Calculated properties

With HSE, we obtain for a nanosheet of rhombohedral MoS2 (number of layers: 4) a theoretical Eg of 1.45 eV.